Relaxed structures from a DFT study of the reaction NH3(g) → NH2* + H* (dissociative adsorption) at the two atoms of one dimer (bare Ge and bare Ge) on clean Si(001)-2×1

They can include metastable forms and reference structures, such as a clean host or a free molecule. Learned potentials proposed many of the starting structures, and made any amorphous part.

A slab (Ge2H35NSi110), relaxed in r2SCAN+rVV10 with the first 64 atoms held:
148
Lattice="15.3748 0 0 0 15.3748 0 0 0 25" pbc="T T F"
H 1.922 0.789 6
H 5.766 0.789 6
H 9.609 0.789 6
H 13.453 0.789 6
H 1.922 3.055 6
H 5.766 3.055 6
H 9.609 3.055 6
H 13.453 3.055 6
H 1.922 4.633 6
H 5.766 4.633 6
H 9.609 4.633 6
H 13.453 4.633 6
H 1.922 6.899 6
H 5.766 6.899 6
H 9.609 6.899 6
H 13.453 6.899 6
H 1.922 8.476 6
H 5.766 8.476 6
H 9.609 8.476 6
H 13.453 8.476 6
H 1.922 10.742 6
H 5.766 10.742 6
H 9.609 10.742 6
H 13.453 10.742 6
H 1.922 12.32 6
H 5.766 12.32 6
H 9.609 12.32 6
H 13.453 12.32 6
H 1.922 14.586 6
H 5.766 14.586 6
H 9.609 14.586 6
H 13.453 14.586 6
Si 1.922 1.922 6.968
Si 5.766 1.922 6.968
Si 9.609 1.922 6.968
Si 13.453 1.922 6.968
Si 1.922 5.766 6.968
Si 5.766 5.766 6.968
Si 9.609 5.766 6.968
Si 13.453 5.766 6.968
Si 1.922 9.609 6.968
Si 5.766 9.609 6.968
Si 9.609 9.609 6.968
Si 13.453 9.609 6.968
Si 1.922 13.453 6.968
Si 5.766 13.453 6.968
Si 9.609 13.453 6.968
Si 13.453 13.453 6.968
Si 0 1.922 8.327
Si 3.844 1.922 8.327
Si 7.687 1.922 8.327
Si 11.531 1.922 8.327
Si 0 5.766 8.327
Si 3.844 5.766 8.327
Si 7.687 5.766 8.327
Si 11.531 5.766 8.327
Si 0 9.609 8.327
Si 3.844 9.609 8.327
Si 7.687 9.609 8.327
Si 11.531 9.609 8.327
Si 0 13.453 8.327
Si 3.844 13.453 8.327
Si 7.687 13.453 8.327
Si 11.531 13.453 8.327
Si 3.89 0.001 9.672
Si 7.648 0 9.673
Si 11.57 0.002 9.689
Si 15.339 0 9.693
Si 3.878 3.842 9.693
Si 7.652 3.845 9.696
Si 11.564 3.845 9.682
Si 15.329 3.843 9.673
Si 3.892 7.687 9.674
Si 7.651 7.688 9.677
Si 11.569 7.686 9.692
Si 15.338 7.687 9.694
Si 3.878 11.532 9.69
Si 7.654 11.53 9.695
Si 11.571 11.529 9.675
Si 15.33 11.532 9.671
Si 1.941 0 10.938
Si 9.6 0 10.936
Si 1.902 3.843 10.94
Si 1.941 7.687 10.937
Si 9.602 7.69 10.946
Si 1.904 11.532 10.937
Si 9.617 3.852 10.965
Si 9.626 11.521 10.951
Si 5.767 0.001 11.121
Si 13.451 3.841 11.123
Si 5.77 7.688 11.125
Si 5.761 11.533 11.149
Si 13.454 11.534 11.12
Si 13.453 -0.001 11.156
Si 5.763 3.841 11.156
Si 13.452 7.689 11.158
Si 1.921 1.92 12.267
Si 9.599 1.916 12.275
Si 1.922 5.767 12.266
Si 9.597 5.782 12.292
Si 1.921 9.61 12.264
Si 9.601 9.596 12.281
Si 1.92 13.453 12.265
Si 9.612 13.457 12.253
Si 5.766 1.905 12.55
Si 13.448 1.933 12.549
Si 13.455 5.748 12.545
Si 5.766 5.775 12.545
Si 5.774 9.602 12.541
Si 13.448 9.629 12.543
Si 13.444 13.439 12.547
Si 5.771 13.468 12.54
Si 3.738 1.809 13.8
Si 7.785 1.797 13.816
Si 0.103 2.031 13.8
Si 11.42 2.02 13.802
Si 11.432 5.637 13.796
Si 0.105 5.652 13.8
Si 3.74 5.878 13.797
Si 7.772 5.881 13.824
Si 3.744 9.498 13.79
Si 7.8 9.526 13.787
Si 0.102 9.721 13.796
Si 11.427 9.764 13.796
Si 0.101 13.34 13.797
Si 11.418 13.328 13.8
Si 7.818 13.538 13.755
Si 3.743 13.569 13.795
Si 2.867 3.844 14.531
Si 8.653 3.842 14.526
Si 0.978 7.688 14.53
Si 2.864 11.532 14.518
Si 0.977 15.372 14.533
Si 10.55 15.358 14.523
Ge 10.598 7.703 14.638
Si 8.526 11.536 14.765
Si 10.875 3.834 15.24
Si 8.325 15.339 15.242
Si 3.203 0 15.26
Si 0.644 3.842 15.256
Si 3.204 7.691 15.253
Si 0.646 11.53 15.25
Si 10.877 11.542 15.28
Ge 8.21 7.711 15.412
H 6.702 11.535 16.503
N 7.718 11.593 16.546
H 7.964 12.471 17.005
H 8.057 10.823 17.121
